Pt7Cu [No. 225]
functional: DFT-r2SCAN
ΔH_f: -0.08 eV/atom

LaPd3Pt2 [Cmmm]
functional: DFT-r2SCAN
ΔH_f: -0.72 eV/atom

K2HfF6 [No. 225]
functional: DFT-r2SCAN
ΔH_f: -3.62 eV/atom

LiCuGa2Te4 [No. 82]
functional: r2SCAN+rVV10
ΔH_f: -0.51 eV/atom